Crystal, System, Functional, Remark, log10(kf/s⁻¹) with zero-point energy correction at 125 °C, log10(kf/s⁻¹) with zero-point energy correction at 400 °C, log10 of the ZPE-corrected reverse rate constant in s⁻¹ at 125 °C, log10 of the ZPE-corrected reverse rate constant in s⁻¹ at 400 °C
regular Si-O bond near the interface of SiO2 on Si0.75Ge0.25(001) strained to Si, "0.8 Å into the amorphous SiO2 from interface 1, total charge 0, reaction: Si-O + H2 → Si-H + H-O", HSE06 + transition-state theory with a kT/h prefactor, one path at one site in one model; not checked against measurements, -26.7, -10.3, 5.3, 8.6
C dangling bond (backed by three Si) near the interface of nitrided SiO2 on 4H-SiC(11-20), "0.7 Å into the 4H-SiC from interface 2, total charge 0, reaction: C• + H2 → C-H + H", HISS + transition-state theory with a kT/h prefactor, one path at one site in one model; the same calculation in HSE06 missed its lab check, 5.4, 8.7, 6.0, 9.0